Computed values

HSE06 predicts that F_O in amorphous Ga-Zn oxide (Ga:Zn = 1:1) (site: O, original bonds: O–Ga 1.85 Å, O–Ga 1.86 Å, O–Ga 1.87 Å) (remark: a learned potential made the glass; not checked against measurements; one site in one model) has a reaction energy for filling the oxygen vacancy with ½F$_{2}$ (charge state 0 → +1, Fermi level at the CBM, negative if favorable) of -3.59 eV and a reaction energy for filling the oxygen vacancy with ½F$_{2}$ (charge state +2 → +1, Fermi level at the CBM, negative if favorable) of -5.42 eV. HSE06 on r2SCAN+rVV10 geometries predicts that antipolar Pbca-HfO$_{2}$ with 6.25% of the host cations replaced by yttrium and 1.56% of the oxygen sites left vacant to compensate (ε$_{xx}$ = ε$_{yy}$ = -2% referred to the polar phase's (001) plane, this phase's own lowest-energy orientation, one SQS realization, Hf$_{30}$Y$_{2}$O$_{63}$) (remark: not checked against measurements) has a relative energy (polar Pca2_1 film = 0) of -46.3 meV per formula unit. LC-ωPBE-D3(BJ)/SMD//B3LYP-D4 with no outer waters and a literature proton hydration energy gives the reaction [Au(C$_{3}$H$_{3}$O$_{4}$)(OH)(H$_{2}$O)$_{2}$]⁺ ⇌ [Au(C$_{3}$H$_{2}$O$_{4}$)(OH)(H$_{2}$O)] + H$_{2}$O + H⁺ in aqueous solution (ligand, in any protonation state: malonate) (remark: the same calculation in ωB97M-V/SMD missed its lab check; the method's mean absolute error on like measurements is 4.1 log units) a pK_a at 25 °C of -6.5. r2SCAN gives an O atom (bonded to 2 In and 2 Ga; to 2 In and 1 Ga without the defect; 2.70 Å from the defect) at interstitial H (charge -1; as a hydroxyl; nearest metals Ga at 2.4 Å, Ga at 2.6 Å, In at 2.7 Å, Ga at 2.9 Å and In at 2.9 Å) in amorphous In-Ga mixed oxide with a molar In-to-Ga ratio of 1:2 (remark: not checked against measurements; a learned potential made the glass; metals trap two of the electrons, and in HSE06 such forms are almost never as stable as charge +1; includes a lasting rearrangement of the glass; without the cell's charged background, about 0.2 eV higher per unit of positive charge; with the core hole its sign may differ) an initial-state O 1s binding energy relative to the average for oxygen in the defect-free film of -0.12 eV and an initial-state chemical shift of the O 1s XPS binding energy from the same atom's defect-free value of 0.50 eV. HISS predicts that interstitial O near the interface of monoclinic HfO2(001) on amorphous SiO2 (0.1 Å into the monoclinic HfO2 from interface 1, bonded to 1 O at charge +2, bonded to 2 Si at charge -2) (remark: one site in one model; a metastable level in HSE06; includes a wider rearrangement of the stack; the defect moves or rebonds away from this site; not converged with the cell's size; its depth differs with its charge; the same calculation in HSE06 missed its lab check) has an ε(+2/+1) − E$_{VBM}$ (monoclinic HfO$_{2}$) of 3.19 eV, an ε(+1/0) − E$_{VBM}$ (monoclinic HfO$_{2}$) of 1.88 eV and an ε(0/-1) − E$_{VBM}$ (monoclinic HfO$_{2}$) of 2.47 eV. rev-vdW-DF2 predicts that the Mo((CH$_{3}$)$_{3}$CN)2(N(CH$_{3}$)$_{2}$)2* → Mo((CH$_{3}$)$_{3}$CN)2(CH$_{3}$NCH$_{2}$)(N(CH$_{3}$)$_{2}$)* + H* step on Mo(321) with a preadsorbed CO layer of 5.4 nm⁻² (surface cell area 1.67 nm²) (remark: this method missed its lab check on clean surfaces' barriers; the barrier may be far too high, as the path may not begin at the reactant's lowest pose; the clean surface's value is doubtful) has a coverage-induced shift of the transition-state energy from its clean-surface value, both relative to the gas phase of 1.85 eV. PBEsol on HSE06 geometries gives a Ga dangling bond (backed by two As and one O) (charge +1; 0.9 Å into the GaAs from the interface; nearest its centre are Ga at 0.0 Å, O at 1.8 Å and As at 2.4 Å) in a stack of Al2O3 on Ga-terminated GaAs(001) (remark: atoms' shifts narrowly missed their lab check; one small model of the interface) a defect-induced initial-state Ga 2p core-level shift for one atom 4.1 Å from the defect center of 0.29 eV, a defect-induced initial-state O 1s core-level shift for one atom 4.1 Å from the defect center of 0.25 eV and a defect-induced initial-state As 3d core-level shift for one atom 4.1 Å from the defect center of 0.26 eV. r2SCAN ΔSCF on r2SCAN+rVV10 geometries gives a Cl atom (in Cl5Mo; bonded to Mo; accepting an H bond from O; one of 5 alike) of reacted MoCl5 (turned into Cl5HMoO (with OH from the slab, with no bond to the surface)) on hydroxylated (0001) surface of α-Al$_{2}$O$_{3}$ with a bridging OH density of 15.3 nm⁻² (adsorbate coverage of 0.73 per nm²) (remark: its lab check passed, but had no case like this; other products may be lower) an E$_{B}$(Cl 2p3/2) (adsorbate-free surface E$_{vac}$ = 0, calibrated to one experimental line) of 202.56 eV. harmonic transition-state theory on optB88-vdW//rev-vdW-DF2 gives the reaction H$_{2}$* + Cl* → HCl* + H* on Hf/N-terminated HfN(100) (remark: the same calculation in rev-vdW-DF2 missed its lab check on barriers; freeing the products takes more than this barrier; the path's real top is probably higher; probably too high; only an estimate, as no saddle converged; a reactant or product has no intact minimum) a log10 of the forward rate constant in site⁻¹ s⁻¹ at 200 °C and unit coverages of -7.0, a log10 of the forward rate constant in site⁻¹ s⁻¹ at 300 °C and unit coverages of -3.6 and a log10 of the forward rate constant in site⁻¹ s⁻¹ at 400 °C and unit coverages of -1.2. CCSD(T)//ωB97X-D3(BJ) predicts that gas-phase ligand exchange between SiH$_{2}$I$_{2}$ and SiH(CH$_{3}$)$_{3}$ to form SiH$_{3}$I and SiI(CH$_{3}$)$_{3}$ (remark: not checked against measurements) has a ΔH$_{rxn}$ at 298 K of -23.9 kJ/mol. r2SCAN gives the V_N–B complex in tetragonal Ti$_{2}$CN [I4$_{1}$/amd] (B with 6 NN Ti, one host atom moved: C_C → C_N) (remark: not checked against measurements) an interstitial B–vacancy binding energy without zero-point correction (positive = attractive) of 3.80 eV and a binding energy E$_{b}$ between the vacancy and the B interstitial (zero-point vibrations included, positive if binding is favourable) of 3.83 eV. harmonic transition-state theory on r2SCAN+rVV10//rev-vdW-DF2 gives the reaction SiH$_{2}$Cl$_{2}$* → SiHCl$_{2}$* + H* on Co/Si-terminated CoSi(100) precovered with 1.9 (Cp) per nm² (surface cell area 1.56 nm²) (remark: the same calculation in rev-vdW-DF2 missed its lab check on clean surfaces' barriers; the slab's lower magnetic state isn't used) a log10 of the forward rate coefficient in s⁻¹ at 200 °C of 10.7, a log10 of the forward rate coefficient in s⁻¹ at 300 °C of 11.2, a log10 of the forward rate coefficient in s⁻¹ at 400 °C of 11.5, a log10(k$_{rev}$/s⁻¹) at 300 °C, per site at unit coverages of 9.6 and a log₁₀ of the reaction probability per gas-surface collision at 300 °C, without blocking by the layer of 0.0.